DFT results

The initial uptake of MoO2Cl2 with no inhibitor on Co(0001) + 1 ML H (fcc) vs. a-HfO2, 6.7 OH/nm² (p_precursor = 10 Pa) was studied in transition-state theory on rev-vdW-DF2//r²SCAN+rVV10 (no better than guessing on published processes) (remark: this method missed its lab check on sticking probabilities; first steps on ideal surfaces, not a film's selectivity; one patch of a glass that a learned potential made; the limits are for a further step that takes 1 s or no time; this approach missed its lab check on selectivity), where its lower limit of log10 of the uptake rate on H-covered Co over that on HfO2 (250 °C) equals -26.6, its lower limit of log10 of the uptake rate on H-covered Co over that on HfO2 (400 °C) equals -24.2, its lower limit of log10 of the uptake rate on H-covered Co over that on HfO2 (550 °C) equals -22.3, its upper limit of log10 of the uptake rate on H-covered Co over that on HfO2 (250 °C) equals -15.2, its upper limit of log10 of the uptake rate on H-covered Co over that on HfO2 (400 °C) equals -12.4 and its upper limit of log10 of the uptake rate on H-covered Co over that on HfO2 (550 °C) equals -10.3.